Simulation summary

compound, symmetry, case, functional, result
SrCaCdAsSb, Cmc2_1, "uniaxial ε_[100] = +2%, ε⊥ = 0", DFT-r2SCAN, "strain-induced change in total energy 3.422 meV atom⁻¹; σ (uniaxial, tension positive) 1.819 GPa"
MgCN2, R-3m, (11-20)-plane biaxial strain: +0.5%, SevenNet-0 (machine-learned potential), "strain-induced change in total energy 0.429 meV atom⁻¹; average in-plane normal stress (+ tensile, − compressive) 1.222 GPa"